{"formula": "formation of the Br⁺ fragment ion from gaseous MoBr2(CO)⁺ by neutral loss of MoBr(CO)", "xc": "ωB97M-V//ωB97X-D3(BJ)", "remark": "not checked against measurements", "ΔE of dissociation at 0 K [eV]": 6.53}
{"formula": "amorphous SiOCN with 11% H (modelled as Si40O40N18C10H14)", "case": "one Kr atom, at one cell's bottleneck, in a ring of 7 Si, 2 N and 5 O atoms, centred 1.83 Å from the nearest atom of the undisturbed glass, closest contact Kr to O 2.57 Å, at the transition state", "xc": "r2SCAN+rVV10", "remark": "the glass is a bond-switching model", "net Bader charge of the krypton atom [e]": 0.02, "largest single-atom displacement of the glass network [Å]": 1.50, "strain energy E_strain of the host glass [eV]": 1.80}
{"formula": "an O vacancy in amorphous In-Zn oxide (In:Zn = 5:1)", "case": "174-atom sample no. 1", "xc": "r2SCAN", "remark": "a learned potential made the glass; not checked against measurements", "Em (long-range, from the deepest site), q = +2 [eV]": 1.29}
{"formula": "a-In–Ga–Zn–O with cation ratio In:Ga:Zn = 10:1:1", "case": "O atom (bonded to 3 In; 3.98 Å from the defect) at an O vacancy (charge +2; the missing O was bonded to 4 In; nearest metals In at 2.1 Å, In at 2.3 Å, In at 2.7 Å, In at 2.9 Å and In at 3.2 Å)", "xc": "HSE06 on r2SCAN geometries", "remark": "such values missed their lab check; a learned potential made the glass", "oxygen-17 quadrupolar coupling C_Q [MHz]": 3.95}